Calculated properties

* triclinic InGa2AlSb4 (P1), P1 ordering, 60% unlike pairs: PET-OMat-S (machine-learned potential) atomic volume 31.6 Å³/atom
* infinite-layer CaCoO2 (P4/mmm): LDA net magnetization 0.40 μB per atom
* GaS, sheet: GGA-PBE theoretical Eg^dir 2.483 eV
* tetragonal ordered Hf0.5Ti0.5O2 (P4/mmm): GLLB-SC (remark: doubtful) reciprocal of the direction-averaged inverse hole effective mass 0.760 m0
* ErCoCuB2 (I-4m2): MACE-MPA-0 (machine-learned potential) atomic volume 11.2 Å³/atom
* orthorhombic Nb3V2CN4 (Amm2): PET-MAD-S 1.6 (machine-learned potential) Voigt–Reuss–Hill shear modulus 205.2 GPa, Young's modulus (Voigt–Reuss–Hill average) 489.7 GPa, Poisson's ratio (Voigt–Reuss–Hill average) 0.193, polycrystalline longitudinal elastic wave velocity vl 8.564 km s⁻¹, speed of sound (shear waves, polycrystal) 5.281 km s⁻¹, θD from elastic constants 801.8 K
* tetragonal hafnium oxide (P4_2/nmc): LDA (remark: without LO-TO splitting) maximum zone-center phonon frequency (no LO-TO splitting) 686 cm-1; vs experiment: HfO2 (monoclinic, P21/c): highest zone-centre phonon 774 cm⁻¹ (highest Raman-active mode, Raman spectroscopy)
* orthorhombic PtPdSi2 (Pmn2_1): SCAN density of electronic states g(E) within roughly 0.2 eV on either side of the Fermi level 0.219 states/eV per atom
* rhombohedral Pb3HgTe4 (R3m): GGA-PBEsol (remark: without LO-TO splitting) maximum zone-center phonon frequency (no LO-TO splitting) 146 cm-1
* tetragonal RbLaIrO4 (I4mm): rSCAN (remark: doubtful: it includes the strain energy of another functional's geometry) heat of formation -1.99 eV/atom
* orthorhombic NiIr (Imma): MACE-MPA-0 (machine-learned potential) Voigt–Reuss–Hill shear modulus 128.7 GPa, Young's modulus (Voigt–Reuss–Hill average) 335.4 GPa, highest phonon frequency at q = 0 for the cell used in the calculation 222.2 cm-1, energy relative to the P4/mmm ordering 0.139 meV atom⁻¹, Poisson's ratio (Voigt–Reuss–Hill average) 0.303, polycrystalline longitudinal elastic wave velocity vl 5.319 km s⁻¹
* MnP-type platinum monogermanide, +1% (001) biaxial strain: GGA-PBE density of electronic states g(E) within roughly 0.2 eV on either side of the Fermi level 0.272 states/eV per atom, elastic strain energy 2.243 meV atom⁻¹, half-trace of the in-plane stress tensor (compression negative) 2.014 GPa
* rhombohedral Li2NbSbO6 (R3): revPBE (remark: doubtful: it includes the strain energy of another functional's geometry) heat of formation -1.96 eV/atom
* Ta3Nb2N5 (Amm2): GGA-PBEsol atomic volume 10.7 Å³/atom
* cubic ordered Si0.125Ge0.875 (P-43m): GGA-PBEsol Vickers hardness HV from an empirical formula 7.537 GPa, polycrystalline longitudinal elastic wave velocity vl 5.309 km s⁻¹, speed of sound (shear waves, polycrystal) 3.188 km s⁻¹, θD from elastic constants 370.9 K
* monoclinic InGaAl2As3Sb (P2_1), pressure: 4.5 GPa: GGA-PBEsol longest Al bond length in the first coordination shell 2.580 angstrom, relative volume variation -6.029 %